Computed values

## Au1 K1 in Fm-3m
HSE06 with spin-orbit coupling where it matters, at 300 K results
hole density-of-states effective mass (HSE06): 12.21 m0

## As1 Ga1 Se1 Si1 in R3m
HSE06 with spin-orbit coupling where it matters, at 300 K results
hole density-of-states effective mass (HSE06): 0.58 m0

## Nb1 O10 V3 in P-4m2
HSE06 with spin-orbit coupling where it matters, at 300 K results
hole density-of-states effective mass (HSE06): 2.28 m0

## rock-salt PbSe
HSE06 with spin-orbit coupling where it matters, at 300 K results
hole density-of-states effective mass (HSE06): 0.16 m0

## ilmenite TiSnO3
HSE06 with spin-orbit coupling where it matters, at 300 K results
hole density-of-states effective mass (HSE06): 0.48 m0

## Zn4In2As3I5 in Amm2
HSE results
hole density-of-states effective mass (HSE06): 1.13 m0
HSE06 electron DOS mass: 0.18 m0
p-type Fermi surface complexity factor calculated with the HSE06 hybrid functional: 2.5
smallest eigenvalue of the HSE06 hole effective mass tensor: 0.23 m0
HSE06-calculated hole mass mh along the highest-mass direction: 11.7 m0
min[E_VB1(k) − E_VB2(k)] for the top two valence bands near the VBM (HSE06): 0.13 eV

## alpha-GeTe in R3m
HSE06 with spin-orbit coupling where it matters, at 300 K results
hole density-of-states effective mass (HSE06): 0.99 m0

## ordered Sn0.5Si0.5As in P3m1, carriers: holes
HSE06 with spin-orbit coupling where it matters, at 300 K results
hole density-of-states effective mass (HSE06): 0.40 m0

## Al1 As2 Ga3 Sb2 in P-4m2, carriers: holes
HSE06 with spin-orbit coupling where it matters, at 300 K results
hole density-of-states effective mass (HSE06): 0.21 m0

## Cd2 Mg1 P2 in P-3m1
HSE results
hole density-of-states effective mass (HSE06): 1.54 m0
HSE06 electron DOS mass: 0.77 m0
p-type Fermi surface complexity factor calculated with the HSE06 hybrid functional: 5.2
smallest eigenvalue of the HSE06 hole effective mass tensor: 0.25 m0
HSE06-calculated hole mass mh along the highest-mass direction: 1.06 m0
min[E_VB1(k) − E_VB2(k)] for the top two valence bands near the VBM (HSE06): 0.02 eV

## Ca1 N6 Sn6 Sr2 in R-3, carriers: holes
HSE06 with spin-orbit coupling where it matters, at 300 K results
hole density-of-states effective mass (HSE06): 1.06 m0

## Ca1 H6 O6 Sn2 in R-3
HSE06 with spin-orbit coupling where it matters, at 300 K results
hole density-of-states effective mass (HSE06): 0.88 m0

## Li2 O2 Ti1 in R3m
HSE06 with spin-orbit coupling where it matters, at 300 K results
hole density-of-states effective mass (HSE06): 3.41 m0

## Be2 Hg1 Te4 Zn1 in I-4
HSE06 with spin-orbit coupling where it matters, at 300 K results
hole density-of-states effective mass (HSE06): 0.42 m0
HSE06 electron DOS mass: 0.54 m0

## BeBON in P-6m2
HSE06 with spin-orbit coupling where it matters, at 300 K results
hole density-of-states effective mass (HSE06): 1.97 m0

## Ag2 Cs5 O4 P1 in P-42m, carriers: holes
HSE06 with spin-orbit coupling where it matters, at 300 K results
hole density-of-states effective mass (HSE06): 0.76 m0

## O8 Pt1 S2 in P-3
HSE06 with spin-orbit coupling where it matters, at 300 K results
hole density-of-states effective mass (HSE06): 6.82 m0

## rhombohedral GeSe in R3m
HSE06 with spin-orbit coupling where it matters, at 300 K results
hole density-of-states effective mass (HSE06): 1.39 m0

## Ge1 Mo1 N4 in R3m
HSE06 with spin-orbit coupling where it matters, at 300 K results
hole density-of-states effective mass (HSE06): 1.35 m0

## Fe1 Ga3 N4 in Pmm2, carriers: holes
HSE06 with spin-orbit coupling where it matters, at 300 K results
remark: without spin-orbit coupling
hole density-of-states effective mass (HSE06): 8.56 m0

## Ca4 Li1 Na1 O2 Sb2 in P2/m
HSE06 with spin-orbit coupling where it matters, at 300 K results
hole density-of-states effective mass (HSE06): 0.43 m0
HSE06 electron DOS mass: 0.47 m0

## TlF-I in P4/nmm
HSE06 with spin-orbit coupling where it matters, at 300 K results
hole density-of-states effective mass (HSE06): 13.11 m0

## TlAlF4 in P4/mmm
HSE06 with spin-orbit coupling where it matters, at 300 K results
hole density-of-states effective mass (HSE06): 4.41 m0

## ordered W0.75Mo0.25Se2 in P-6m2
HSE06 with spin-orbit coupling where it matters, at 300 K results
hole density-of-states effective mass (HSE06): 1.28 m0